Q: What does DFT (r2SCAN) give for Ni5Si2 [Cccm, #66]?
A: The elastic constant (C44) is 47.1 GPa, the elastic constant (C55) is 28.0 GPa and the elastic constant (C66) is 106 GPa.

Q: What does DFT (r2SCAN) give for Y2MgF8 [C2/m]?
A: The mean electron effective mass is 0.83 m_e.

Task: estimate the DFT (r2SCAN) result for In2Mg3Rh3 [Pmmm, #47].
Answer: unscreened plasma energy of free electrons 4.58 eV, least unscreened plasma energy over polarisations 3.83 eV, lowest plasmon 13.64 eV, plasmonic quality −ε1/ε2 at 633 nm 0.41, sunlight absorbed by an opaque piece 40 % and daylight through a 10 nm film 37 %

Q: What does r2SCAN+rVV10 give for K3PaPu2Se6 [C2/m, #12]?
A: The mean Bader charge (K) is 0.80 e, the mean Bader charge (Pa) is 2.07 e, the mean Bader charge (Pu) is 1.62 e and the mean Bader charge (Se) is -1.28 e.

Task: estimate the r2SCAN+rVV10 result for CsThTe2Br [P21/m].
Answer: nearest neighbours (Th–Br) 2.82 Å, nearest neighbours (Th–Te) 3.07 Å and nearest neighbours (Cs–Br) 3.55 Å

Task: estimate the DFT (r2SCAN) result for La6Ir2PtN [P21/c].
Answer: states at Fermi level with spin-orbit coupling 0.76 per eV per atom and cohesive energy with spin-orbit coupling 5.47 eV/atom

Task: estimate the DFT (r2SCAN) result for Al2CaGeO6 [C2/c, #15].
Answer: mean Bader charge (Ca) 1.64 e, mean Bader charge (Al) 2.58 e, mean Bader charge (Ge) 2.47 e and mean Bader charge (O) -1.55 e

Task: estimate the DFT (r2SCAN) result for AuPt2Ti [Pmmn, #59].
Answer: wavelength (dip in reflectance) 520 nm and reflectance (dip in reflectance) 53 %

Q: What does DFT (r2SCAN) give for Na2O6OsZr [Fm-3m, #225]?
A: The sizes of spin moments (with spin-orbit coupling, Os) is 0.66 μB.

Task: estimate the DFT (r2SCAN) result for Hf3RhPd2Ga3 [P-6].
Answer: unscreened plasma energy of free electrons 3.14 eV, least unscreened plasma energy over polarisations 0.81 eV, lowest plasmon 14.55 eV, sunlight absorbed by an opaque piece 46 %, daylight through a 10 nm film 18 % and width of hyperbolic range 0.54 eV

Task: estimate the r2SCAN+rVV10 result for Y4BCl5 [C2/m].
Answer: electrons per atom (filled shells, Y 4d) 1.8, band centre from the Fermi level (filled shells, Y 4d) -3.08 eV, electrons per atom (filled shells, B 2p) 2.6, band centre from the Fermi level (filled shells, B 2p) -1.63 eV, electrons per atom (filled shells, Cl 3p) 5.4 and band centre from the Fermi level (filled shells, Cl 3p) -6.41 eV

Task: estimate the DFT (r2SCAN) result for CrAl2 [Cmcm].
Answer: interband ε2 (3 eV) 15 and interband ε2 (5 eV) 16